Compound  Symmetry  Functional  Remark  min. optical phonon freq. at Γ (imag. as negative) [cm⁻¹]
GaAg5Mn2  Pbam  PET-OMat-S (machine-learned potential)  not the ground state  36.57
SnPtZr6  Pm-3  PBEsol  -  91.77